1. formation of Ta(NH2)* and (CH3)3CNH* from Ta((CH3)3CNH)(NH2)* on the N-terminated (10-11) facet of ε-phase TaN: rev-vdW-DF2 Ta-N distance in the transition state (breaking bond) 3.24 Å, magnitude of the transition state's imaginary frequency (rigid slab) 76 cm-1, net Bader charge on the adsorbate in the transition state -0.40 e, zero-point correction to the forward barrier -0.02 eV